Calculations on the 60 Zn atoms in amorphous oxide of Ga and Zn in the atomic ratio 1:5 (pristine, quenched model 5) with r2SCAN meta-GGA (remark: such values missed their lab check; a learned potential made the glass) yield a mean size of the quadrupole coupling C_Q of ⁶⁷Zn (over all) of 23.2 MHz, a mean size of the quadrupole coupling C_Q of ⁶⁷Zn (over the 52 bonded to 4 O) of 22.8 MHz and a mean size of the quadrupole coupling C_Q of ⁶⁷Zn (over the 6 bonded to 5 O) of 18.7 MHz.